DFT results

Rb2UTe3 in C2/m was studied in r2SCAN+rVV10, where its net moment equals 0.00 μB per atom.

Within DFT-r2SCAN, EuIrGa2 in Cmcm is found to have a plasma frequency of 3.75 eV, a rms Fermi velocity of 3.83 ×10⁵ m/s, a resistivity times mean free path of 15.5 ×10⁻¹⁶ Ω m², a lowest plasma frequency of 2.61 eV, a highest plasma frequency of 4.46 eV and a resistivity times mean free path along best axis of 11.3 ×10⁻¹⁶ Ω m².

C16H24CoN6O12 in P-1 was studied in r2SCAN+rVV10, where its electrons per atom (filled shells, C 2p) equals 2.4, its band centre from the valence band top (filled shells, C 2p) equals -6.41 eV, its electrons per atom (filled shells, O 2p) equals 4.7 and its band centre from the valence band top (filled shells, O 2p) equals -4.73 eV.

Cu6TiGeS8 in F-43m was studied in DFT-r2SCAN, where its states at the Fermi level equals 0.90 per eV per atom.